First-principles data

formula; symmetry; system; theory; calculated band gap [eV]
monoclinic KNaTl2Cl4; P2/m, #10; -; HISS+SOC; 4.18
TaNbMoRh; P4mm; -; HSE06; 0.00
cubic TiNiCo4; F-43m, #216; -; optB88-vdW; 0.00
rhombohedral MoS2; -; uniaxial strain ∥ [0001]: +1%; HSE06+D3(BJ); 1.48
orthorhombic MgZnSSe; Pmm2, #25; -; evGW0@r²SCAN; 3.83
monoclinic PtAu3; C2/m, #12; +2.4% (001) biaxial strain; HSE06; 0.00
rhombohedral KRhSe2; R-3m, #166; -; HSE06; 1.82
hexagonal TiS; P-6m2, #187; -; rVV10; 0.00